Simulation summary

hydroxylated (101) face of α-cristobalite SiO2 with 4.9 OH nm⁻² present as single silanols, band of the O-H stretch of weakly hydrogen-bonded OH bonded to Si (the lower in wavenumber of 2 such; one mode per cell) at the reacting site after the step O-H* + BCl3 → O-BCl2* + HCl, 1.6 nm² supercell by DFT (PBEsol) (remark: such values missed their lab check in r2SCAN+rVV10; the product may have lower forms) → harmonic wavenumber 3478 cm-1
near-interfacial V_O defect with one N atom added, a-Al2O3 on a-InGaZnO4, depth in a-InGaZnO4 = 6.6 Å, relative to interface 2 by DFT (r2SCAN) (remark: one site in one model; shallow levels aren't counted; the defect moves or rebonds away from this site; includes a wider rearrangement of the stack; a more oxidized form may be more stable) → stable charge with the Fermi level at the VBM of amorphous InGaZnO4 5 e, stable charge with the Fermi level at the CBM of amorphous InGaZnO4 -1 e
the reaction Cu(hfac)(vtms)* + H* → Cu(vtms)* + Hhfac* on Al/Cu-terminated η2-CuAl(001) (axes b < c < a), Hhfac: hexafluoroacetylacetone (enol), hfac: hexafluoroacetylacetonate, vtms: vinyltrimethylsilane, SiC5H12 by rev-vdW-DF2 (remark: this method puts whole depositions too far uphill) → reaction energy (each species adsorbed separately) -0.09 eV
the reaction CH3CHCHC* → CH3CCHC* + H* on Rh(100) by rev-vdW-DF2 (remark: not checked against measurements) → reaction energy (each species adsorbed separately) 0.12 eV
IM2 in H2O-driven scission of the Ge–Si bond of the SiGe model cluster Ge(SiH3)(OH)F–SiH3 in water, 3 further explicit waters, in pure water, associative path; at this point: with the bond broken and a new group on the center by ωB97M-V/SMD//B3LYP-D4 → intrinsic atomic orbital charge on the central Ge 1.38 e, intrinsic atomic orbital charge on the leaving Si -0.27 e
the reactant complex of the gas-phase reaction MoO2(acac)2 + cyclo[NHSiH2NHSiH2] → MoO2(cyclo[NSiH2NHSiH2])(acac) + Hacac, singlet; second reactant: a molecular model of a silazane ring of two Si; surface modeled: silicon nitride; Hacac: acetylacetone (enol), acac: acetylacetonate by ωB97M-V//ωB97X-D3(BJ) (remark: not checked against measurements; a structure keeps a stray imaginary mode) → enthalpy at 298 K relative to the separated reactants -32.4 kJ/mol
Al atom dissolved interstitially in amorphous Ta36Si14N50, geometry-optimized from the largest cavities, site average by DFT (r2SCAN) (remark: this method missed its lab check; a learned potential made the glass; the glass settled further at some sites; an estimate, as the glass settled further at some sites; single hops understate the barrier to diffusion) → solution energy at the easiest hop's saddle (against bulk Al) 1.10 eV
reaction Co(tmeda)Cl2* → Co(tmeda)Cl* + Cl* on Co(0001), tmeda: tetramethylethylenediamine by r2SCAN+rVV10//rev-vdW-DF2 (remark: the same calculation in rev-vdW-DF2 missed its lab check; a bond is so stretched that an adsorbate may be little more than its pieces; the path may not begin at the reactant's pose; it probably has a faster way to split; no saddle was found on the path; further bonds break past the saddle) → energy of the proposed path's top above the adsorbed reactant 0.20 eV
wurtzite ZnO in P63mc, interstitial palladium (Pd_i) diffusion, path: the lowest for long-range travel within one plane, charge +1 by DFT (PBEsol) (remark: a rival form or path lies close; not checked against measurements) → migration volume (positive if pressure raises the barrier) 0.1 Å³
bixbyite In2O3, zirconium substituting for indium next to a native oxygen interstitial, charge -1, C1 symmetry, local vibrational mode: the highest of 5 by DFT (r2SCAN) → share of the mode's kinetic energy (on a nearby O) 0.02, angle of the motion from a ⟨111⟩ direction (for the defect's O) 17 degrees
one adsorbed Pd atom on the bare (110) surface of RuAl by rev-vdW-DF2 → distance to the nearest Al atom (at the easiest hop's saddle) 2.33 Å, height above the clean surface's outermost atom (at the easiest hop's saddle) 1.92 Å, Bader charge (at the easiest hop's saddle) -0.58 e, magnitude of its Hirshfeld spin moment (at the easiest hop's saddle) 0.00 μB
amorphous mixed oxide of indium, gallium and zinc in the atomic proportions 2:1:2, O atom (bonded to 1 In and 3 Zn at 1.95 to 2.10 Å), quenched sample no. 5, free of defects by HSE06 on r2SCAN geometries (remark: such values missed their lab check; a learned potential made the glass) → quadrupole coupling C_Q of ¹⁷O 2.15 MHz
gas-phase dissociative ionization e⁻ + BMe2(NC4H8) → BMe(NC4H8) + CH3⁺ + 2 e⁻, ligand: pyrrolidino by B2GP-PLYP-D3(BJ)//ωB97X-D3(BJ) (remark: not checked against measurements) → thermochemical threshold energy at 0 K 14.08 eV
clean Cu(111) surface, band of the in-plane vibration of H bonded to three Cu (2 modes per cell) at the reacting site after the step EtSH → SEt* + H* (EtSH dissociates at a bond to H), 0.9 nm² supercell by rev-vdW-DF2 (remark: not checked against measurements; the product may have lower forms) → infrared intensity (per cell, field normal to the surface) 0.1 km/mol
Nb5B6 in Cmmm, cell chosen so that a < b by TASK (remark: not checked against measurements) → product ρλ of resistivity and mean free path (constant mean free path, along a) 11.6 ×10⁻¹⁶ Ω m², product ρλ of resistivity and mean free path (constant mean free path, along b) 12.4 ×10⁻¹⁶ Ω m², product ρλ of resistivity and mean free path (constant mean free path, along c) 14.2 ×10⁻¹⁶ Ω m², product ρλ of resistivity and mean free path (constant mean free path, averaged over directions) 12.6 ×10⁻¹⁶ Ω m²
BHI2 adsorbed on the Mo (111) facet by rev-vdW-DF2 (remark: some starts fell apart, so it may be short-lived) → zero-point energy change on adsorption -0.01 eV, net Bader charge on the adsorbate -0.26 e, work function change on adsorption (one adsorbate per 1.2 nm²) -0.29 eV, highest harmonic wavenumber of the adsorbate 2632 cm-1
formation of RhH(CH2CHCH2)(CH3O)(CO) from Rh(CH2CHCH2)(CO) and CH3OH by gas-phase oxidative addition by PW6B95-D3(BJ)//ωB97X-D3(BJ) (remark: the same calculation in ωB97M-V missed its lab check on transition metals' reaction enthalpies) → reaction enthalpy at 298 K 19.3 kJ/mol
otherwise clean AlN(10-10), reaction Zn(C2H5)2(g) + NH2* → NH(ZnC2H5)* + C2H6(g) (exchange with a surface group; the two bonds swap partners) at a surface Al atom, H adsorbed on a neighboring N atom, simulation cell of 1.23 nm² by HSE06-D3(BJ)//r2SCAN+rVV10 (remark: its k-points omit Γ, so the gap may be too wide) → calculated gap of the thin slab with its surface states (before the step) 3.99 eV, highest occupied level of the slab (before the step, relative to vacuum) -6.09 eV, lowest unoccupied level of the slab (before the step, relative to vacuum) -2.10 eV, calculated gap of the thin slab with its surface states (after the step, with any gaseous product gone) 3.54 eV, highest occupied level of the slab (after the step, with any gaseous product gone, relative to vacuum) -5.64 eV, lowest unoccupied level of the slab (after the step, with any gaseous product gone, relative to vacuum) -2.10 eV
oxygen vacancy near the SiO2/Si(111) interface, interface 1, depth 2.4 Å into a-SiO2, 2 silicon neighbors by DFT (r2SCAN) (remark: one site in one model; one charge is only metastable; the carrier is trapped on other atoms nearby; its rebonding leaves an atom further out short of a bond; the same calculation in HSE06 missed its lab check) → transition level above valence band of Si (+2/+1) -0.19 eV, transition level above valence band of Si (+1/0) -0.94 eV
β-Si3N4(10-10) with NH2 and NH coverages of 4.5 and 4.5 nm⁻², band of the antisymmetric Si-N stretch of NH bonded to two Si (one mode per cell) at the reacting site after the step N-H* + SiMe3(NMe2) → N-SiMe3* + HNMe2, 1.3 nm² supercell by HSE06-D3(BJ) (remark: not checked against measurements; the product may have lower forms) → infrared intensity (per cell, field normal to the surface) 160 km/mol
hexagonal La2O3 in P-3m1, Ge on La's site next to interstitial O, charge +2, spin 1/2, about C1 symmetry, nucleus: O with 1 O at 1.32 Å and 5 La at 2.61 to 3.20 Å, 1.32 Å from the atom with the most spin by PBEsol on HSE06 geometries → isotropic ¹⁷O hyperfine coupling a -14.4 MHz, axial ¹⁷O hyperfine coupling b (A∥ = a + 2b) -56.1 MHz, quadrupole coupling eQVzz/h of ¹⁷O -13.5 MHz, net spin on the atom (in its Voronoi cell) 0.328 electrons
Ge (Fd-3m) substitutionally doped with 1.4×10²¹ cm⁻³ Be (3.12 at.%), periodic dopants in the neutral charge state, undoped r2SCAN lattice vectors, spin-orbit effects omitted, bottom of the conduction band taken at L by TASK on r2SCAN geometries (remark: the same calculation in HSE06 missed its lab check) → rise of the absorption edge (undoped host with as many holes in jellium) 1.373 eV, optical effective mass (undoped host with as many holes in jellium) 0.345 m_e, unscreened plasma energy (undoped host with as many holes in jellium) 3.31 eV
gaseous CHF2OCH3, name: difluoromethyl methyl ether by binary-encounter-Bethe (BEB) theory on G0W0 levels//ωB97X-D3(BJ) (remark: this method missed its lab check) → peak total electron-impact ionization cross section 8.68 Å²
ordered Hf0.5Zr0.5O2 in Pc, fluorine substituting for oxygen next to strontium substituting for hafnium, polar orthorhombic phase, Hf and Zr in alternate (001) planes, charge 0, spin 1/2, on the O site with 2 Hf and 1 Zr at a mean 2.11 Å, about C1 symmetry, nucleus: Hf with 7 O at 2.09 to 2.19 Å, 2.12 Å from the atom with the most spin by PBEsol on HSE06 geometries (remark: this charge is never the stable one; the defect's images may have set the spin's place) → net spin on the atom (in its Voronoi cell) -0.005 electrons